Calculated properties

crystal; space group; case; method; remark; isotropic ¹⁷⁷Hf hyperfine coupling a [MHz]; axial ¹⁷⁷Hf hyperfine coupling b (A∥ = a + 2b) [MHz]
baddeleyite-type HfO2; -; pair made of a substitutional In impurity at the Hf site and a substitutional Al impurity at the Hf site (In(Hf)–Al(Hf)), charge -1, spin 1/2, about C1 symmetry, nucleus: Hf with 7 O at 2.07 to 2.21 Å, 3.13 Å from the atom with the most spin; PBEsol on HSE06 geometries; "this charge is never the stable one; the isotropic part lacks core polarization"; -7.48; -0.29
ordered Hf0.5Zr0.5O2; Pc, #7; pair made of H in an interstitial position and a substitutional Ta impurity at the Hf site (H(i)–Ta(Hf)), polar orthorhombic phase, Hf and Zr in alternate (001) planes, charge -1, spin 1/2, about C1 symmetry, nucleus: Hf with 7 O at 2.09 to 2.33 Å and 1 H at 2.44 Å, 3.43 Å from the atom with the most spin; PBEsol on HSE06 geometries; "hardly checked against measurements for such a metal; the isotropic part lacks core polarization"; 5.28; 2.50